Calculated properties

Within vdW-DF2, Sc8Ir2Cu3AuIn2 (space group Pm) is found to have an electronic DOS in a window of about ±0.4 eV centered on the Fermi energy of 0.698 states/eV per atom. Zr$_5$CSb$_3$ (space group No. 193) was studied in rMS-RPBEl, where its electronic DOS in a window of about ±0.4 eV centered on the Fermi energy equals 0.536 states/eV per atom. Within vdW-DF-cx, a neutral S vacancy defect in V$_4$AuC$_2$S (space group No. 187) (32-atom cell) is found to have an electronic DOS in a window of about ±0.4 eV centered on the Fermi energy of 0.669 states/eV per atom. Within LDA, TiCoNiCu (space group No. 216) is found to have an electronic DOS in a window of about ±0.4 eV centered on the Fermi energy of 0.632 states/eV per atom. Within BEEF-vdW, a neutral He interstitial in Ti6InBi (space group Pm-3) (32-atom cell) is found to have an electronic DOS in a window of about ±0.4 eV centered on the Fermi energy of 1.473 states/eV per atom. Within HSE06, MgNi4P2 (space group P42/mnm) is found to have an electronic DOS in a window of about ±0.4 eV centered on the Fermi energy of 0.370 states/eV per atom. MgHfSb (space group No. 69) was studied in MS-PBEl, where its electronic DOS in a window of about ±0.4 eV centered on the Fermi energy equals 0.429 states/eV per atom. A Ru-on-In substitution in Bi2Te3-type indium(III) telluride (1 in 14) was studied in r2SCAN+rVV10+SOC, where its electronic DOS in a window of about ±0.4 eV centered on the Fermi energy equals 0.294 states/eV per atom. Within LDA, a neutral Fe vacancy (next to 4 Co and 4 Fe) in MnFe3Co (space group I4mm) (25-atom cell) is found to have an electronic DOS in a window of about ±0.4 eV centered on the Fermi energy of 1.266 states/eV per atom, a spin polarization ratio near the Fermi energy of 8.84 %, a total magnetization of the cell of 42.5 μB and a highest spin magnetic moment among all atomic sites of 2.392 μB. Within HSE06, As substituting for Sn (site 1 of 4) in Sn2Ge3 (space group Cm) (1 in 12) is found to have an electronic DOS in a window of about ±0.4 eV centered on the Fermi energy of 0.135 states/eV per atom. Within TASK, a Zr-on-Hf substitution in Hf$_2$Nb$_2$TiC$_5$ (space group No. 166) (16.7% Zr) is found to have an electronic DOS in a window of about ±0.4 eV centered on the Fermi energy of 0.221 states/eV per atom. Within PBEsol, an Ag-on-Mg substitution in MgYPd (space group No. 189) (1 in 9) is found to have an electronic DOS in a window of about ±0.4 eV centered on the Fermi energy of 0.719 states/eV per atom. A Ni-on-Ga substitution in Mn$_2$CoGa (space group No. 216) (1 in 8) was studied in r2SCAN, where its electronic DOS in a window of about ±0.4 eV centered on the Fermi energy equals 0.559 states/eV per atom, its spin polarization ratio near the Fermi energy equals -24.06 %, its total magnetization of the cell equals 66.61 μB and its highest spin magnetic moment among all atomic sites equals 3.679 μB. A neutral Ta vacancy defect in TiTaNb (space group No. 156) (27-atom cell) was studied in r2SCAN+SOC, where its electronic DOS in a window of about ±0.4 eV centered on the Fermi energy equals 1.347 states/eV per atom. A neutral Pt vacancy defect in Pt$_4$Ag$_5$ (space group No. 139) (27-atom cell) was studied in optB88-vdW, where its electronic DOS in a window of about ±0.4 eV centered on the Fermi energy equals 0.645 states/eV per atom. Within HSE12s, a Pd-on-Cu substitution (site 3 of 3) in Y$_4$CoCu$_3$ (space group No. 25) (1 in 12) is found to have an electronic DOS in a window of about ±0.4 eV centered on the Fermi energy of 0.672 states/eV per atom.